| Crystal | Space group | System | Functional | Electron affinity (EA) [eV] |
|---|---|---|---|---|
| InGa2As3 (100) | Imm2 | 6.1 Å film | PBE+D3(BJ) | 4.6 |
| MoSeTe | P-3m1 | sheet, 4 layers | PBE+D2 | 3.7 |